ScSrAs (I4/mmm), (100)-oriented surface, d_slab = 4.4 Å by HSE06 (remark: doubtful: it includes the strain energy of another functional's geometry) => surface formation energy 0.78 J/m^2